First-principles data

TlKTeCl₆ in F4̄3m, SL with (m, n) = (1, 1)
functional: LDA
me*: 0.42 m0